## In₂GaAlN₄(010) surface (space group Cm, No. 8), film 6.7 angstroms in thickness
HSE06@PBE results
computed Eg (direct): 1.930 eV